At the r2SCAN meta-GGA level, Ta2Ge3 [C2/m] shows a mean bond length between the Ge site and its 12 nearest neighbours of 2.882 Å.